DFT results

5-coordinate surface site on α-AlF3(01-12), reaction Al(acac)3* → Al vacancy + Al(acac)3(g) at a top Al atom (originally bonded to 5 F), 1.92 nm² supercell
functional: HSE06-D3(BJ)//r2SCAN+rVV10
remark: not checked against measurements; a state may be metastable
desorption energy of the etch product: 3.49 eV

non-crystalline HfO2 with 6.7 F atoms per square nanometre, reaction Hf(CH3)* + 3 F* → Hf vacancy + HfF3(CH3)(g) at a top Hf atom (originally bonded to 5 F and 1 O), 1.19 nm² supercell
functional: RPBE//r2SCAN+rVV10
remark: not checked against measurements; one patch of a glass that a learned potential made; the surface is metastable, as it has a lower form
desorption energy of the etch product: 1.38 eV

amorphous form of HfF4, reaction Hf(Me2amd)* + 3 F* → Hf vacancy + HfF3(Me2amd)(g) (Me2amd = N,N'-dimethylacetamidinate) at a top Hf atom (originally bonded to 6 F), 1.39 nm² supercell
functional: rev-vdW-DF2//r2SCAN+rVV10
remark: not checked against measurements; one site of one small amorphous model
desorption energy of the etch product: 2.89 eV

5-coordinated surface site of ScF3 (100), reaction Sc(HCOO)2* + F* → Sc vacancy + ScF(HCOO)2(g) at a top Sc atom (originally bonded to 5 F), 1.62 nm² supercell
functional: r2SCAN+rVV10
remark: not checked against measurements; a state may be metastable; the vacancy's form may be peculiar to r2SCAN+rVV10
desorption energy of the etch product: 5.85 eV

NiCl2(10-14) with one added NiCl2 unit, reaction Ni(PMe3)2* + 2 Cl* → NiCl2(PMe3)2(g) at the added Ni atom (originally bonded to 4 Cl), 1.44 nm² supercell
functional: HSE06-D3(BJ)//r2SCAN+rVV10
remark: not checked against measurements; another spin state is close in energy
desorption energy of the etch product: 1.80 eV

(010) surface of fluorinated β-Ga2O3, 11.6 F atoms/nm², reaction Ga(C2H5)* + 2 F* → Ga vacancy + GaF2(C2H5)(g) at a top Ga atom (originally bonded to 3 F and 2 O), 1.37 nm² supercell
functional: rev-vdW-DF2//r2SCAN+rVV10
remark: not checked against measurements; the surface is metastable, as it has a lower form
desorption energy of the etch product: 3.74 eV

(110) MgF2, reaction Mg(DME)* + 2 F* → Mg vacancy + MgF2(DME)(g) (DME = 1,2-dimethoxyethane) at a top Mg atom (originally bonded to 5 F), 1.58 nm² supercell
functional: r2SCAN+rVV10
remark: not checked against measurements
desorption energy of the etch product: 6.51 eV

LaF3(0001), reaction La(CH3)2* + F* → La vacancy + LaF(CH3)2(g) at a top La atom (originally bonded to 9 F), 1.33 nm² cell
functional: ωB97M-V//r2SCAN+rVV10
remark: not checked against measurements
desorption energy of the etch product: 6.21 eV

bare α-Al2O3(0001), reaction Al(Me2amd)3* + 3 H* (on O) → Al vacancy holding 3 H + Al(Me2amd)3(g) (Me2amd = N,N'-dimethylacetamidinate) at a top Al atom (originally bonded to 3 O), 1.37 nm² cell
functional: RPBE//r2SCAN+rVV10
remark: not checked against measurements; a state may be metastable
desorption energy of the etch product: 0.40 eV

clean (10-10)-oriented slab of wurtzite ZnO, reaction ZnCl2(PEt3)* + 2 H* (on O) → Zn vacancy holding 2 H + ZnCl2(PEt3)(g) at a top Zn atom (originally bonded to 3 O), 1.34 nm² supercell
functional: r2SCAN+rVV10
remark: not checked against measurements; a state may be metastable
desorption energy of the etch product: 3.55 eV

InF3(01-12), reaction In(OCH3)3* → In vacancy + In(OCH3)3(g) at a top In atom (originally bonded to 6 F), 1.17 nm² cell
functional: rev-vdW-DF2//r2SCAN+rVV10
remark: not checked against measurements
desorption energy of the etch product: 4.70 eV

β-ZrF4(100), reaction Zr(py)* + 4 F* → Zr vacancy + ZrF4(py)(g) (py = pyridine) at a top Zr atom (originally bonded to 6 F), 1.54 nm² cell
functional: r2SCAN+rVV10
remark: not checked against measurements
desorption energy of the etch product: 4.11 eV

MgO(100) at zero adsorbate coverage, reaction Mg(acac)2* + 2 H* (on O) → Mg vacancy holding 2 H + Mg(acac)2(g) at a top Mg atom (originally bonded to 5 O), 1.41 nm² supercell
functional: RPBE//r2SCAN+rVV10
remark: not checked against measurements; a state may be metastable; crowded by its periodic images
desorption energy of the etch product: 0.22 eV

(100) HfF4, reaction HfH3* + F* → Hf vacancy + HfH3F(g) at a top Hf atom (originally bonded to 6 F), 1.52 nm² supercell
functional: rev-vdW-DF2//r2SCAN+rVV10
remark: not checked against measurements
desorption energy of the etch product: 3.20 eV

adsorbate-free In2O3(111) (bixbyite), reaction InCl3(py)* + 3 H* (on O) → In vacancy holding 3 H + InCl3(py)(g) (py = pyridine) at a top In atom (originally bonded to 5 O), 1.78 nm² supercell
functional: HSE06-D3(BJ)//r2SCAN+rVV10
remark: not checked against measurements; a state may be metastable; the last uptake includes an O atom's return to its site
desorption energy of the etch product: 2.82 eV

amorphous AlOF, reaction Al(CH3)2* + F* → Al vacancy + AlF(CH3)2(g) at a top Al atom (originally bonded to 4 F and 2 O), in a rebuilt form of the surface, 1.39 nm² cell
functional: r2SCAN+rVV10
remark: not checked against measurements; a state may be metastable; one site of one small amorphous model
desorption energy of the etch product: 4.19 eV

surface-fluorinated monoclinic HfO2(-111) (F coverage: 18.3 atoms/nm²), reaction Hf(NMe2)2* + 2 F* → Hf vacancy + HfF2(NMe2)2(g) at a top Hf atom (originally bonded to already come out onto the surface, 6.3 Å from its site, and has 6 F), on a reconstructed surface, cell area 1.31 nm²
functional: rev-vdW-DF2//r2SCAN+rVV10
remark: not checked against measurements; the surface has many rebuilt forms, and lower ones may exist; the surface is metastable, as it has a lower form
desorption energy of the etch product: 2.36 eV

fluorinated monoclinic ZrO2(-111), with 18.0 F per nm², reaction Zr(NH3)* + 4 F* → Zr vacancy + ZrF4(NH3)(g) at a top Zr atom (originally bonded to already come out onto the surface, 6.4 Å from its site, and has 6 F), in a rebuilt form of the surface, 1.33 nm² cell
functional: HSE06-D3(BJ)//r2SCAN+rVV10
remark: not checked against measurements; includes a rearrangement of the surface; the surface has many rebuilt forms, and lower ones may exist; the surface is metastable, as it has a lower form
desorption energy of the etch product: 2.74 eV

δ-ZnCl2(100), reaction Zn(CH3CN)2* + 2 Cl* → Zn vacancy + ZnCl2(CH3CN)2(g) at a top Zn atom (originally bonded to 4 Cl), 1.82 nm² cell
functional: r2SCAN+rVV10
remark: not checked against measurements; a state may be metastable
desorption energy of the etch product: 2.27 eV

(010) YF3, reaction Y(NMe2)* + 2 F* → Y vacancy + YF2(NMe2)(g) at a top Y atom (originally bonded to 8 F), 1.66 nm² supercell
functional: r2SCAN+rVV10
remark: not checked against measurements
desorption energy of the etch product: 6.51 eV

adsorbate-free Y2O3(111) (bixbyite), reaction YCl3(TMEDA)* + 3 H* (on O) → Y vacancy holding 3 H + YCl3(TMEDA)(g) (TMEDA = tetramethylethylenediamine) at a top Y atom (originally bonded to 5 O), 1.94 nm² supercell
functional: r2SCAN+rVV10
remark: not checked against measurements; a state may be metastable
desorption energy of the etch product: 4.49 eV

Cu(111) (one adatom), reaction CuCl(py)* → CuCl(py)(g) (py = pyridine) at the added Cu atom (originally bonded to 3 Cu), 1.37 nm² supercell
functional: RPBE//r2SCAN+rVV10
remark: not checked against measurements
desorption energy of the etch product: 0.21 eV